Calculated properties

Q: What does GGA-PBE give for the (110) surface of cubic BAs (space group F-43m) (6.7 Å film) (remark: doubtful: it includes the strain energy of another functional's geometry)?
A: The surface energy σ is 1.46 J/m^2.